Calculated properties

| compound | space group | case | functional | remark | result |
|---|---|---|---|---|---|
| Ta4W5 | I4/mmm | (101) surface, 6.1 Å film | PBEsol | - | calculated bandgap 0.00 eV |
| tetragonal NiB | I4_1/amd | (110) slab, slab thickness = 6.2 Å | HSE06 | - | workfunction 5.53 eV |
| BaPd2Al5 | Immm | neutral H interstitial, 32-atom cell | PBEsol | - | average DOS within approximately ±0.4 eV of the Fermi level 0.318 states/eV per atom |
| hexagonal ScRbTe2 | P6_3/mmc | - | Hartree-Fock | - | calculated largest energy gap near the Fermi level 7.352 eV; calculated HOMO-LUMO gap 7.352 eV |
| Y2ScGa2 | P4/mbm | In substituting for Ga, 1 in 12 | BEEF-vdW | - | average DOS within approximately ±0.4 eV of the Fermi level 1.069 states/eV per atom |
| cubic GaRbFr2F6 | Fm-3m | neutral fluorine vacancy (VF), vs. pure elements, 30 atoms/cell | PBEsol | - | E_f 5.63 eV |
| monoclinic PtRu6 | C2/m | (100) slab, slab thickness = 13.3 Å | vdW-DF | - | calculated bandgap 0.00 eV |
| cubic KCsSiH6 | F-43m | (110) slab, slab thickness = 5.7 Å | PBEsol+D3(BJ) | doubtful: it includes the strain energy of another functional's geometry | surface energy per unit area 0.32 J/m² |
| rhombohedral LuCsTe2 | R-3m | (11-20) slab, slab thickness = 6.6 Å | r²SCAN+SOC | doubtful: it includes the strain energy of another functional's geometry | surface energy per unit area 0.44 J/m² |
| monoclinic NaSO2Br | P2_1/m | (010) slab, slab thickness = 8.2 Å | r²SCAN | - | surface energy per unit area 0.14 J/m² |
| triclinic CuAgS6 | P-1 | neutral antisite silver on the copper sublattice (AgCu), 32-atom simulation cell | optPBE-vdW | - | average DOS within approximately ±0.4 eV of the Fermi level 0.297 states/eV per atom |
| triclinic ZrHf2Sc8 | P-1 | niobium on the scandium site (NbSc) (next to 2 Hf, 9 Sc and 1 Zr), 1-in-24 replacement | MACE-MPA-0 (machine-learned potential) | - | ΔE_sub 0.23 eV |
| tetragonal GaCuPt2Sr | I-4m2 | - | r²SCAN | - | length of lattice vector a 4.216 Å; lattice parameter c 10.90 Å |
| NbW3Co4Ge4 | Pm | - | SevenNet-0 (machine-learned potential) | - | heat of formation -0.20 eV/atom |
| monoclinic VGe2O6 | C2/c | - | r²SCAN | - | elastic Debye temperature θ_D 497.9 K |
| rhombohedral Zn2Co3Nb2 | R-3m | - | SOGGA | doubtful: it includes the strain energy of another functional's geometry | heat of formation -0.11 eV/atom |